Ti2Ni2GeSi (Pmn21) by DFT-PBE => ΔH_f -0.8 eV/atom
marcasite-type As2Ni by DFT (LDA) => ΔH_f -0.3 eV/atom
monoclinic MoS2Se2W (Cm) by PET-OMat-S+D3(BJ) (machine-learned potential) => ΔH_f -0.8 eV/atom
orthorhombic Cs2Hg2SSe5Y2 (Amm2) by vdW-DF-cx => ΔH_f -1.5 eV/atom
trigonal AsGaIn2Sb2 (P3m1) by DFT-PBEsol (remark: doubtful: it includes the strain energy of another functional's geometry) => ΔH_f -0.1 eV/atom
triclinic Ca3In2Pd4Sr (P1) by DFT (r2SCAN) => ΔH_f -0.7 eV/atom
In2SeTe, two-dimensional crystal by DFT (r2SCAN) => ΔH_f -0.6 eV/atom
monoclinic Nb2PdS3Se3 (Cm) by rev-vdW-DF2 => ΔH_f -0.9 eV/atom
monoclinic HfS2Se2Sn (C2/m), two-dimensional crystal, thickness 1 layer by PBE+D3(BJ) => ΔH_f -0.8 eV/atom
trigonal CGePbTe (P3m1) by PET-OMat-S (machine-learned potential) (remark: doubtful: it includes the strain energy of another functional's geometry) => ΔH_f 0.3 eV/atom
hexagonal Co3GeSi2Ti3 (P-6) by PET-OMat-S (machine-learned potential) => ΔH_f -0.7 eV/atom
trigonal PtSeTe (P3m1) by PET-OMat-S (machine-learned potential) => ΔH_f -0.4 eV/atom
LuScGe2O7 (C2) by MACE-MPA-0 (machine-learned potential) => ΔH_f -2.8 eV/atom
monoclinic PdSeTe (C2/m) by DFT (LDA) (remark: doubtful: it includes the strain energy of another functional's geometry) => ΔH_f -0.3 eV/atom
tetragonal Ca3H2I4 (I4/mmm) by DFT (r2SCAN) => ΔH_f -1.4 eV/atom
monoclinic PdS4Se2Ta2 (Cm) by LAK (remark: doubtful: it includes the strain energy of another functional's geometry) => ΔH_f -0.9 eV/atom
InGaSc2O6 (R3) by optB88-vdW (remark: doubtful: it includes the strain energy of another functional's geometry) => ΔH_f -2.9 eV/atom
monoclinic Al3B2GaP6 (Cm) by r²SCAN+rVV10 (remark: doubtful: it includes the strain energy of another functional's geometry) => ΔH_f -0.4 eV/atom
orthorhombic Ag3AuCs4O4 (Fmm2) by DFT-PBE (remark: doubtful: it includes the strain energy of another functional's geometry) => ΔH_f -0.8 eV/atom
Hf3Zr (Pmm2) by DFT-PBEsol => ΔH_f 0.0 eV/atom
NaAuF4 (I4/mcm) by PET-MAD-S 1.6 (machine-learned potential) => ΔH_f -1.9 eV/atom
monoclinic AgBP2S6 (C2), two-dimensional crystal, thickness 1 layer by r²SCAN+rVV10 => ΔH_f -0.2 eV/atom
orthorhombic O5Ta2 (Pmmn) by DFT (r2SCAN) => ΔH_f -3.1 eV/atom; vs observed: O5Ta2 (phase not stated): formation enthalpy -2040 kJ/mol (298 K)
monoclinic HfN7Nb2Zr4 (C2/m) by PET-MAD-S 1.6 (machine-learned potential) => ΔH_f -1.7 eV/atom
α-GeSe (Pnma), sheet, 1 layer by DFT (LDA) (remark: doubtful: it includes the strain energy of another functional's geometry) => ΔH_f -0.1 eV/atom
monoclinic NbP4Ta3 (C2) by PET-OMAD-S (machine-learned potential) => ΔH_f -1.0 eV/atom
triclinic Gd4LuO12Sc3 (P-1) by DFT-PBE => ΔH_f -3.5 eV/atom
CuAlHf2O6 (R3) by MACE-MPA-0 (machine-learned potential) => ΔH_f -2.9 eV/atom
In2B2AlSb5 (C2221) by PET-OMat-S (machine-learned potential) => ΔH_f 0.3 eV/atom
rhombohedral HfSe6TiZr (R3), two-dimensional crystal, thickness 1 layer by rev-vdW-DF2 => ΔH_f -1.2 eV/atom
monoclinic Ga2Se3 by PET-OMAD-S+D3(BJ) (machine-learned potential) => ΔH_f -0.5 eV/atom; vs observed: Ga2Se3 (phase not stated): formation enthalpy -406 kJ/mol (298 K, emf cell)
monoclinic Ge2Si2TiZr (C2) by DFT (r2SCAN) (remark: doubtful: it includes the strain energy of another functional's geometry) => ΔH_f -0.4 eV/atom